At the PET-MAD (a learned potential) level, N diffusion via Si⁰–Al–O (substitutional Al on the Si²⁺ site) at the SiO2/Si(111) interface (model A, entry 66, d(Si–Si) = 2.35 Å, ∠Si–O–Si = 148°) at strain ε = -1.2% shows a formation energy relative to the atom in crystalline Si of -2.85 eV and an energy change in the hop of 5.08 eV.
At the PET-MAD (a learned potential) level, Si hopping along Si¹⁺-C(for Si¹⁺)-O at a Si(110)/SiO2 interface, model D (entry 51: Si-Si 2.46 Å, Si-O-Si 149°) shows a formation energy relative to the atom in crystalline Si of 0.729 eV and an energy change in the hop of -2.70 eV.
According to PET-MAD (a learned potential), the migration of arsenic from the NH-substituted O site past Si⁴⁺ to O at the interface of Si(111) with SiO2 (model D, Si–O–Si angles of 148° and 131° around site 27) has a formation energy relative to the atom in crystalline Si of 5.82 eV and an energy change in the hop of -0.482 eV.
According to PET-MAD (a learned potential), Si hopping along O-Si⁴⁺-O at a Si(001)/SiO2 interface, model A (around 31: Si-O-Si 161° and 148°) has a formation energy relative to the atom in crystalline Si of 4.35 eV and an energy change in the hop of -0.648 eV.
According to PET-MAD (a learned potential), platinum transfer across the O–Si(IV)–O unit at the Si(001)/SiO2 boundary (model A, site 1, 118° and 132° Si–O–Si linkages) has a formation energy relative to the atom in crystalline Si of 3.34 eV and a migration barrier of 1.17 eV.
According to HSE, the O–Si(IV)–O jump of boron around site 1 in model B of amorphous SiO2 (∠Si–O–Si = 117° and 130°) has a formation energy relative to the atom in crystalline Si of 3.02 eV, an energy change in the hop of -0.161 eV and a migration barrier of 1.99 eV.
At the PET-MAD (a learned potential) level, the arsenic diffusion hop along Si⁰–Si¹⁺–O in SiO2/Si(111) interface model A (entry 50, d(Si–Si) = 2.40 Å, ∠Si–O–Si = 142°) shows a formation energy relative to the atom in crystalline Si of 2.29 eV and an energy change in the hop of -1.38 eV.
According to PET-MAD (a learned potential), carbon diffusion via Si⁰ → Si³⁺ → O at a -4.0%-strained Si(110)–SiO2 interface (model G, entry site 7, Si–Si distance of 2.42 Å, Si–O–Si bond angle of 128°) has a formation energy relative to the atom in crystalline Si of 0.624 eV and an energy change in the hop of 3.26 eV.
According to HSE06 (VASP, on a learned potential's structure, mesh: 2), the aluminum diffusion step via the 139° Si³⁺–O–Si³⁺ linkage (site 21) in Si(110)/SiO2 interface model E has a formation energy relative to the atom in crystalline Si of 3.24 eV and an energy change in the hop of 1.55 eV.
At the HSE06 (CP2K, on a learned potential's structure) level, P migration along the Si³⁺–O–Si⁴⁺ path at a thick Si(001)/SiO2 interface under +0.5% strain (model D, across site 22, Si–O–Si angle 152°) shows a formation energy relative to the atom in crystalline Si of 2.48 eV and an energy change in the hop of 0.325 eV.
At the PET-MAD (a learned potential) level, the O jump along Si(0)–Si(II)–NH (a bridging O replaced by NH) in model B of the interface between Si(001) and SiO2 (case 33, Si–Si distance 2.37 Å, Si–O–Si angle 143°) strained by -4.0% shows a formation energy relative to the atom in crystalline Si of -1.01 eV and an energy change in the hop of 4.21 eV.
At the PET-MAD (a learned potential) level, the O–Zn_Si–O hop of Ge at Si(111)/SiO2 (model A, site 8, Zn at the Si⁴⁺ position, θ(Si–O–Si) = 131°, 117°) shows a formation energy relative to the atom in crystalline Si of -0.35 eV and a migration barrier of 0.526 eV.
According to HSE06 (VASP, on relaxed structures), fluorine migration via the Si³⁺–O–Si³⁺ linkage with a bond angle of 137° (site 13) in model D of the Si(110)–SiO2 interface has a formation energy relative to the atom in crystalline Si of -2.17 eV and an energy change in the hop of 0.274 eV.
According to PET-MAD (a learned potential), Pb hopping along Si⁰-Ge(for Si³⁺)-S(for O) at a Si(001)/SiO2 interface, model A (entry 1: Si-Si 2.39 Å, Si-O-Si 118°) at +2.5% strain has a formation energy relative to the atom in crystalline Si of 2.21 eV and an energy change in the hop of -1.13 eV.
According to PET-MAD (a learned potential), the Te diffusion step along O-Si⁴⁺-O (site 105, θ(Si-O-Si) = 144°, 167°) in a strained amorphous SiO2 network (ε = +1.0%) with a VO defect has a formation energy relative to the atom in crystalline Si of 2.35 eV and an energy change in the hop of -0.844 eV.
According to PET-MAD (a learned potential), N hopping along O-Si⁴⁺-O in amorphous SiO2, model A (around 59: Si-O-Si 133° and 174°) at +8.0% strain has a formation energy relative to the atom in crystalline Si of 2.84 eV and an energy change in the hop of 1.60 eV.